According to HSE06, H_i defect in amorphous In-Ga-Zn oxide, cation ratio In:Ga:Zn = 3:1:1 (7-site average, local environment 1 In + 1 Zn) (remark: a learned potential made the glass; not checked against measurements; in r2SCAN it would probably ionise first at some sites) has a minimum single-hop migration barrier of H among metal sites, q = -1 of 0.67 eV.